First-principles data

Formula; Symmetry; Case; Method; Remark; Result
wurtzite GaN; P63mc; Li on Ga's site next to P on N's site, charge +1, spin 1/2, about C1 symmetry; HSE06; this charge is never the stable one; "net spin on all the Ga atoms 0.12 electrons; net spin on all the Li atoms 0.02 electrons; net spin on all the N atoms 0.39 electrons; net spin on all the P atoms 0.47 electrons"
GaP; -; Sn_P center, charge state 0, total spin 1/2, approximate point group C1; HSE06; -; "net spin on all the Ga atoms 0.33 electrons; net spin on all the P atoms 0.39 electrons; net spin on all the Sn atoms 0.28 electrons"
MgO; -; Ga_Mg-N_O, defect charge +1, electron spin 1/2, point symmetry close to C_2v; DD-PBE0 on HSE06 geometries; -; "net spin on all the Ga atoms -0.01 electrons; net spin on all the Mg atoms 0.06 electrons; net spin on all the N atoms 0.81 electrons; net spin on all the O atoms 0.14 electrons"
InGaZnO4; P2/m; W on Ga's site, Ga and Zn ordered in rows, charge +1, spin 1, about Cs symmetry; PBEsol on HSE06 geometries; -; "net spin on all the Ga atoms 0.09 electrons; net spin on all the In atoms 0.08 electrons; net spin on all the O atoms 0.66 electrons; net spin on all the W atoms 1.10 electrons; net spin on all the Zn atoms 0.07 electrons"